Calculated properties

the reactant complex of the gas-phase abstraction Al(CH3)2Cl + NH2 → Al(CH2)(CH3)Cl + NH3, doublet by PW6B95-D3(BJ)//ωB97X-D3(BJ) (remark: not checked against measurements) → enthalpy minus the summed enthalpies of the isolated reactants, all at 298 K -132.8 kJ mol⁻¹
the reaction H2* → 2 H* on Al/Ir-terminated IrAl(110) precovered with 3.9 Al per nm², 1.02 nm² cell by rev-vdW-DF2 → dTS(H–H) of the breaking bond 1.14 Å, transition-state imaginary-mode wavenumber with immobile slab atoms, sign dropped 1209 cm^-1, total net Bader charge of the adsorbed species in the TS geometry -0.53 e, zero-point energy contribution to the forward activation barrier -0.01 eV
gaseous TeCl(OtBu), name: (tert-butoxo)chlorotellurium by ωB97M-V//ωB97X-D3(BJ) → Te 5p weight in the excess-electron MO of the relaxed anion 84 %, Cl 3p weight in the excess-electron MO of the relaxed anion 9 %, excess-electron orbital RMS radius (optimised anion) 1.8 Å
sapphire (aluminum(III) oxide), Zn atom occupying an Al lattice site paired with interstitial H, +2 charge state, S = 1, near-C1 symmetry by PBEsol on HSE06 geometries → integrated spin density summed over all Al sites -0.02 electrons, integrated spin density summed over all H sites 0.00 electrons, integrated spin density summed over all O sites 2.01 electrons, integrated spin density summed over all Zn sites 0.00 electrons
clean (101) surface of anatase TiO2, reaction Ti(tfac)* + Htfac(g) → Ti(tfac)2* + H* (on O) (tfac = trifluoroacetylacetonate) at a top Ti atom (originally bonded to 5 O), A = 1.55 nm² per surface cell by HSE06-D3(BJ)//r2SCAN+rVV10 (remark: not checked against measurements; a state may be metastable; the last uptake includes an O atom's return to its site) → energy of reaction for ligand uptake -1.01 eV
monoclinic HfO2 in P21/c, C on O's site next to La on Hf's site, charge 0, spin 1/2, on the O site with 4 Hf at a mean 2.20 Å, about C1 symmetry, nucleus: C with 1 O at 1.40 Å, 3 Hf at 2.13 to 2.49 Å and 1 La at 2.56 Å, part of the defect and with the most spin by PBEsol on HSE06 geometries → ¹³C isotropic hyperfine parameter a_iso 29.4 MHz, dipolar part of the ¹³C hyperfine interaction, (A∥ − A_iso)/2 49.2 MHz, site spin magnetisation (Voronoi-cell integration) 0.537 electrons
oxidative addition PtCl2(CO)2(g) + Cl2(g) → PtCl4(CO)2(g) by ωB97X-D3(BJ) (remark: spin-contaminated) → entropy of the singlet transition state relative to the separated reactants at 298 K and 1 bar -139.9 J/(mol K), ZPE(TS) − ΣZPE(isolated reactants) for the singlet path -4.0 kJ mol⁻¹
amorphous InGaZnO4 with a low mass density of 4.75 g cm⁻³, O atom (bonded to 2 In, 1 Ga and 1 Zn; 2.57 Å from the defect) at an O vacancy (charge +2; the missing O was bonded to 3 In and 1 Ga; nearest metals In at 2.0 Å, In at 2.2 Å, Ga at 2.4 Å, In at 2.8 Å and Zn at 3.6 Å) by LAK on r2SCAN geometries (remark: such values missed their lab check; a learned potential made the glass; includes a lasting rearrangement of the glass; the sign means little, as η is near 1) → electric quadrupole coupling constant C_Q of the O-17 nucleus 1.85 MHz
α-cristobalite SiO2(101) with 4.9 single silanols per nm², band of the O-H stretch of weakly hydrogen-bonded OH bonded to Si (the higher in wavenumber of 2 such; 2 modes per cell) at the reacting site before the step O-H* + Si(nPr)(OMe)3 → O-Si(OMe)3* + C3H8, 1.6 nm² cell by rev-vdW-DF2 → average length of the stretching bonds 0.976 Å
W2C (tungsten hemicarbide) in P-31m, Re atom occupying a W lattice site by RPBE on r2SCAN geometries (remark: not checked against measurements) → heat of solution of rhenium (references: bulk Re and bulk W) 0.50 eV
an extra Co atom in organosilicate glass (SiCOH) with one methyl group to three Si, charge +2, Fermi level at mid-gap, mean over cells' lowest sites by r2SCAN+rVV10 on r2SCAN geometries (remark: not checked against measurements; the glass is a bond-switching model) → insertion energy relative to bulk Co 4.29 eV, solution energy (atomic Co reference) -0.60 eV
a-InGaZnO (In:Ga:Zn = 2:3:1), O atom (bonded to 1 In, 1 Ga and 1 Zn; 2.84 Å from the defect) at an O vacancy with one H 3.4 Å away (charge -1; as H on metal; the missing O was bonded to 2 In, 1 Ga and 1 Zn; the metals nearest to the vacant site are In at 1.5 Å, In at 1.8 Å, In at 2.6 Å, In at 2.8 Å and Ga at 3.4 Å) by LAK on r2SCAN geometries (remark: such values missed their lab check; a learned potential made the glass; metals trap two of the electrons, and in HSE06 such forms are almost never as stable as charge +1) → electric quadrupole coupling constant C_Q of the O-17 nucleus 4.84 MHz
aqueous-phase rupture of the Si–O linkage by the OH⁻ ion in gallium silicate modeled as the cluster SiF3-OGa(OH)2(H2O), 3 added explicit waters, c(etchant) = 1 mol/L, associative path instead of the lowest path located by r2SCAN-D4/SMD//B3LYP-D4 (remark: this method missed its lab check; the metal has fewer neighbors than in many solids, so may react far more easily than its film; the metal may hold too few waters; forms with a further bridge, which can be much lower, were left out) → ΔG‡(25 °C, largest rise from reactants or any earlier minimum) 35.2 kJ mol⁻¹
the aqueous reaction HF + Si(OH)3(Si(GeH3)3) → SiF(OH)3 + SiH(GeH3)3, undissociated molecules at 1 mol/L in pure water, no explicit solvent by LC-ωPBE-D3(BJ)/SMD//B3LYP-D4 (remark: checked against only a few measurements; the continuum hydrates HF too weakly) → ΔrG(25 °C) -131.8 kJ mol⁻¹
cubic scandium sesquioxide in Ia-3, Au atom occupying a Sc lattice site, 24d site, 6-fold O coordination, mean distance 2.12 Å by DFT (r2SCAN) (remark: the spin is unsure) → unpaired electron count at charge +2 0.0, unpaired electron count at charge +1 1, unpaired electron count at charge 0 0.0, unpaired electron count at charge -2 0.0
short-circuited W(110)/Hf0.5Zr0.5O2(001)/W(110) capacitor with a polar Pca2_1 film, 8 cation planes thick, ordered alloy, bcc W strained to fit the film, single domain, polarization counted from cubic fluorite, with Ga in place of all the outermost cations and 1/2 O removed for each outermost cation at its top interface, polarized away from the top interface, at the interface that the polarization points toward by r2SCAN+rVV10 (remark: not checked against measurements; an interface reacted) → film–electrode spacing, measured from the outermost cations to the first electrode plane 2.60 Å, intralayer buckling of the electrode's 1st layer 0.34 Å, Q_Bader/A of the electrode's nearer half 0.13 e/nm², mean Bader charge on the outermost oxygen atoms of the film -1.26 e, maximum protrusion of film oxygen beyond the film's outermost cations 0.96 Å
wurtzite gallium mononitride, As atom occupying a N lattice site paired with a Be atom occupying a Ga lattice site, charge 0, spin 1/2, about Cs symmetry, nucleus: Ga with 4 N at 1.94 to 1.95 Å, 4.77 Å from the atom with the most spin, mean of 2 alike by r2SCAN on HSE06 geometries (remark: the isotropic part lacks core polarization; in a test radical the isotropic part was over 25% off the all-electron value) → isotropic hyperfine parameter a(⁶⁹Ga) 27.5 MHz, axial hyperfine coupling constant b of ⁶⁹Ga (with A∥ = a + 2b) 5.47 MHz
the reaction CH3N(CH2)CH3* → CH3N(CH2)CH2* + H* on Al/Cu-terminated η2-CuAl(001) (axes b < c < a) by r2SCAN+rVV10//rev-vdW-DF2 (remark: not checked against measurements) → ΔEr (each adsorbed species calculated separately) 0.10 eV
rutile tin(IV) oxide, interstitial Ag diffusion, path: the lowest for long-range travel along one line, charge +1 by hybrid DFT (HSE06) (remark: not checked against measurements) → lowest principal value of the migration dipole tensor, P_saddle − ⟨P_ground⟩ with the ground state averaged over its orientations (positive when it dilates the lattice) -0.3 eV, middle principal value of the elastic dipole difference between the transition state and the orientational average of the ground state, positive for expansion 0.7 eV, ΔP_max, largest principal elastic dipole of the transition state after subtracting the orientation-averaged ground-state dipole (positive for dilatation of the crystal) 3.5 eV
a regular Al atom (as a self-trapping site) near the interface of amorphous Al2O3 on amorphous InGaZn4O7, 2.2 Å into the amorphous Al2O3 from interface 2, at a site bonded to 4 O, Fermi level at the VBM of amorphous InGaZn4O7 by DFT (r2SCAN) (remark: one site in one model; not checked against measurements) → formation energy relative to the as-built neutral site at charge 0 0.00 eV
amorphous indium zinc oxide with an atomic In:Zn ratio of 5:1, H atom (neighbours In at 1.89 Å (which has 5 O), In at 1.92 Å (5 O); nearest O at 2.37 and 2.51 Å) at an O vacancy with one H 3.6 Å away (charge 0; as H on metal; the missing O was bonded to 4 In; the metals nearest to the vacant site are In at 2.0 Å, In at 2.2 Å, In at 2.4 Å, In at 2.5 Å and In at 3.5 Å) by LAK on r2SCAN geometries (remark: a learned potential made the glass; it may ionize in a larger cell; this form is never the stable one in HSE06) → local s spin magnetization inside the PAW sphere 0.004 electrons
atomic aluminum adsorbed on a freestanding monolayer of gray arsenic by hybrid DFT (HSE06) → upper limit of the stable charge-state range 1 e, lowest thermodynamically stable charge state -1 e
dissociative step Si2Cl6* → 2 SiCl3* on the Si-terminated NiSi2(111) slab precovered to 15.6 Ni nm⁻², lateral cell area: 1.15 nm² by rev-vdW-DF2 (remark: not checked against measurements) → ΔEr (each adsorbed species calculated separately) -2.47 eV
WCl5-adsorbed hydroxylated wurtzite ZnO(0001) slab with 5.6 bridging OH/nm², coverage 0.92 per nm², reacted: WOCl5 (with O from the surface, on Zn) by ωB97M-V//r2SCAN+rVV10 (remark: not checked against measurements; the slab has an unscreened polarization field; other products may be lower) → E_ads for reactive adsorption from the gas phase (negative if exothermic) -4.96 eV
initially bare tetragonal SrTiO3(001), SrO-ended, after replacing 2.5 O per nm² by 2 Br each, 1.21 nm² cell by r2SCAN+rVV10 (remark: a rebuilt layer, which a real surface needn't reach) → mean Bader charge of added Br bonded to 4 Sr and 1 Ti -0.79 e, avg. Br–Ti bond length, added Br coordinated by 4 Sr and 1 Ti atoms 3.129 Å, mean bromine–strontium bond length for newly added bromine bonded to 4 strontium and 1 titanium 3.177 Å
uncovered (111) face of aluminum, O atom (bonded to Ru) of intact adsorbed RuO4, adsorbed at an areal density of 0.91/nm² by r2SCAN ΔSCF on r2SCAN+rVV10 geometries (remark: its lab check passed, but had no case like this; at best metastable, as a reacted form is lower; a charge-transfer final state, so the main line may lie higher) → O 1s binding energy (referenced to the Fermi level, calibrated to one measured line) 529.61 eV
gaseous AsH2(NEt2), name: (diethylamino)arsine by G0W0@ωB97X-D3(BJ)//ωB97X-D3(BJ) → binding energy of occupied level 7 counted down from the HOMO, degenerate levels counted once 13.2 eV, binding energy of occupied level 8 counted down from the HOMO, degenerate levels counted once 13.8 eV, binding energy of occupied level 9 counted down from the HOMO, degenerate levels counted once 14.5 eV, binding energy of occupied level 10 counted down from the HOMO, degenerate levels counted once 15.6 eV, binding energy of occupied level 11 counted down from the HOMO, degenerate levels counted once 16.2 eV, binding energy of occupied level 12 counted down from the HOMO, degenerate levels counted once 18.4 eV
the gas-phase dissociative electron attachment e⁻ + Mo(CO)(PH3) → Mo(PH3)⁻ (as loosely held pieces) + CO by r2SCAN-D4//ωB97X-D3(BJ) (remark: not checked against measurements; a ground state's spin is unsure; the neutral has a lower form) → 0 K thermochemical threshold energy 1.32 eV
reaction Rh(Me-amd)(CO)2* → Rh(Me-amd)(CO)* + CO* on Rh(111) precovered with 11.4 Al per nm², 1.57 nm² cell, Me-amd: N,N'-dimethylacetamidinate by harmonic transition-state theory on rev-vdW-DF2 (remark: this method missed its lab check on clean surfaces' barriers; the surface itself rearranges; the layer rearranges into a higher form than its reference, and a lower one may exist; an adsorbed state may be short-lived; it may split as it lands; the layer has a lower arrangement that the search missed; the barrier may be far too high, as the path may not begin at the reactant's lowest pose; the search may have missed a lower arrangement of the layer; only an estimate, as no saddle converged; may be too fast, as any rise to the separated fragments isn't counted) → log10 k_fwd (s⁻¹) at 200 °C 7.9, log10 k_fwd (s⁻¹) at 300 °C 8.7, log10 k_fwd (s⁻¹) at 400 °C 9.2
gaseous MnCp(CO)(N2)⁺, sextet, cation of: carbonyl(cyclopentadienyl)(dinitrogen)manganese by ωB97X-D3(BJ) (remark: a ground state's spin is unsure) → Hirshfeld spin population of the CO ligand 0.10, Hirshfeld spin population on the dinitrogen ligand 0.06
amorphous In-Zn oxide (In:Zn = 1:1), O atom (bonded to 2 In and 2 Zn at 2.02 to 2.17 Å), defect-free, quenched sample 5 by HSE06 on r2SCAN geometries (remark: such values missed their lab check; a learned potential made the glass) → electric quadrupole coupling constant C_Q of the O-17 nucleus 2.21 MHz
single Fe adatom at an A step (with a square microfacet) of Re(0001) by transition-state theory on PBEsol with r2SCAN+rVV10's prefactor (remark: the same calculation in r2SCAN+rVV10 missed its lab check on barriers) → Γ_hop per path on the terrace at 25 °C 6.1e+06 s⁻¹, Γ_hop per path on the terrace at 100 °C 8.4e+07 s⁻¹, Γ_hop per path on the terrace at 250 °C 1.7e+09 s⁻¹, Γ_hop per path on the terrace at 400 °C 8.7e+09 s⁻¹